{"formula": "Y3Pd2Mg", "sg": "P4/mmm, tetragonal", "case": "on the lattice of Y3Pd2Al", "xc": "optB86b-vdW", "computed band gap [eV]": 0.00}
{"formula": "TiFe2Ga", "sg": "Fm-3m, cubic", "xc": "SevenNet-0 (machine-learned potential)", "remark": "doubtful: the cell is unstable against strain in DFT", "bulk modulus B [GPa]": 171}